## CGe2Pb2Sn (No. 119), under +5.4% shear between [001] and [110]
MACE-MPA-0 (machine-learned potential) results
softest optical mode frequency at q = 0 (negative if unstable): 47.23 cm^-1

## Al3C2NTi6 (No. 8), (010)-plane biaxial strain: +2.4%
r2SCAN meta-GGA results
softest optical mode frequency at q = 0 (negative if unstable): 155.4 cm^-1

## CuMg3Zn2 (No. 65), at the lattice parameters of Mg3Au2Cu
DFT (PBEsol) results
softest optical mode frequency at q = 0 (negative if unstable): 19.74 cm^-1

## Ba2LaO6Ta (No. 148), (10-10)-plane biaxial strain: +2.4%
DFT (PBEsol) results
softest optical mode frequency at q = 0 (negative if unstable): 50.11 cm^-1